At the DFT-HSE06 level, Be2GeO4 in I-42d shows a calculated energy gap of 6.0 eV.

At the DFT-r2SCAN level, trigonal MgSnTeO6 in P312 shows a ρ_calc of 6.14 g/cm^3 and a cohesive energy per atom of 4.46 eV per atom.

At the r2SCAN+rVV10 level, 4H-AlN shows a magnetic moment per atom of 0.0 μB per atom.

According to DFT-r2SCAN, rhombohedral intermetallic TiW5Re2 in R-3m has a bulk elastic modulus of 310 GPa.

According to DFT-r2SCAN, the (101) surface of NaMgBr2Cl in Pnma has a surface energy γ of 0.2 J/m^2.

At the r2SCAN+U level, tetragonal Cr2TiV2O10 (chromium titanium vanadium oxide) in P42nm shows a largest atom-resolved magnetic moment of 2.32 μ_B, a net magnetization of 0.00 T and an energy of the lowest non-ferromagnetic order relative to the ferromagnetic state of -14 meV per magnetic atom.

At the DFT-r2SCAN level, a (010)-oriented surface of orthorhombic B2O3 in Aea2 shows a VBM depth below vacuum of 9.0 eV.

At the r2SCANh level, LaSbS3 in P21/c (remark: without LO-TO splitting) shows a top zone-centre optical mode of 367 cm^-1.

According to DFT-r2SCAN, orthorhombic IrPS in Pmn21 has a modulus of elasticity in shear of 119 GPa and an E of 296 GPa.

At the linear response in PBEsol level, InGaPb2 in P2/c shows an electron-phonon coupling strength of 1.24.

According to DFT-HSE06, rhombohedral AgNbN2 (silver niobium nitride) in R-3m has a calculated energy gap of 1.6 eV.

According to DFT-r2SCAN, tetragonal intermetallic TiNi6Be2Ga3 in P4mm (remark: the magnetic order is undecided) has a magnetic moment per atom of 0.2 μB per atom.